DFT results

atomic O adsorbed on β-Si3N4(0001) with 6.0 NH2 and 6.0 NH per nm², 0.67 adsorbates per nm²
functional: r2SCAN+rVV10
remark: at best metastable, as a reacted form is lower in r2SCAN+rVV10
shortest O(adsorbate)-N(surface) bond length: 1.40 angstrom
length of the shortest N-H···O H-bond, measured from the surface H atom to the acceptor: 1.72 angstrom